DFT results

[r²SCAN with a full core hole] InGaZnO4 quenched into the amorphous state at 270 K ps⁻¹, O atom (neighbours Ga at 2.01 Å (which has 5 O), In at 2.11 Å (5 O), In at 2.17 Å (6 O); 2.05 Å from the defect) at an O vacancy (charge +2; the missing O was bonded to 3 In and 1 Ga; nearest metals In at 2.0 Å, In at 2.2 Å, Ga at 2.8 Å, In at 2.8 Å and In at 3.5 Å), 1 eV broadening, energy scale calibrated to ZnO's measured peak (remark: such values missed their lab check; a learned potential made the glass; the structure isn't a minimum in HSE06; includes a lasting rearrangement of the glass): O K-edge XANES onset energy at σ = 0.25 Mb = 531.04 eV, center of mass of the O K-edge XAS spectrum between 528 and 548 eV = 538.28 eV, oxygen K-edge absorption peak energy (1st of 2 peaks) = 532.9 eV, energy of the 2nd of 2 peaks in the O K-edge XANES = 541.5 eV